Simulation summary

When VB2 (P6/mmm) is measured, the resistivity is 22.7 μΩ cm (293 K). hexagonal vanadium diboride was studied in DFT-PBEsol, where its electrical resistivity at 300 K equals 8 uOhm cm. Within PET-MAD-S 1.6 (machine-learned potential), TiMo3 (space group P4/mmm, #123) (remark: without LO-TO splitting) is found to have a maximum zone-center phonon frequency (no LO-TO splitting) of 267 cm⁻¹.